Computed values

* In2PSb (P-4m2), at 1.5 GPa: DFT-r2SCAN change in volume -2.405 %
* CoNi3GeSi3 (R3), -1.5% biaxial strain in the (0001) plane: DFT-r2SCAN lattice constant a 6.243 Å, lattice constant c 7.899 Å, density 7.322 g/cm³, mean distance to the nearest neighbour 2.334 Å, shortest distance from Ni to its first shell of neighbours 2.321 Å, longest distance from Ni to its first shell of neighbours 2.810 Å
* WPt2Co (Cmcm), at 6 GPa: EAM (force field) volume 14.2 Å³ per atom
* C34H28N4 (C2/m, #12), under an applied pressure of 1.5 GPa: HSE06+D3(BJ) (remark: without LO-TO splitting) highest zone-center phonon frequency 3273 cm⁻¹
* Al7 Ba2 Cd1 Ir2 (P2/m, #10): DFT-r2SCAN volume 22.4 Å³ per atom
* Cd1 Ga1 Pt4 Y2 (P-3m1, #164): DFT-HSE06 (remark: doubtful: it includes the strain energy of another functional's geometry) formation energy -1.09 eV per atom
* AgInS2 (Pmn21): AM05 theoretical band gap 0.00 eV [expt.: AgInS2 (phase not stated): band gap 1.95 eV]
* Ag2 Al4 Cu1 Ni1 (P3m1, #156): PET-OMat-S (machine-learned potential) shear modulus (Hill average) 39.49 GPa, Young's modulus (Hill average) 105.6 GPa, elastic constant C11 173.4 GPa, elastic constant C12 95.99 GPa, elastic constant C13 63.70 GPa, elastic constant C33 181.7 GPa
* Pt1 Zn7 (Fm-3m, #225), ε_biax = +1% in the (110) plane: DFT-PBEsol density of states within about 0.2 eV of the Fermi level 0.235 states/eV per atom
* Pd2 Ta3 (I4/mmm, #139), ε_biax = -3% in the (100) plane: EAM (force field) energy relative to the unstrained cell 12.24 meV/atom, mean in-plane stress, positive in tension -3.705 GPa
* Al1 Ir2 Zn1 (P4_2/mmc, #131): DFT-HSE06 (remark: doubtful) density of states within about 0.4 eV of the Fermi level 0.159 states/eV per atom
* Na5CuN2 (I4/mmm), at 4 GPa: DFT-HSE06 (remark: doubtful) theoretical band gap 0.29 eV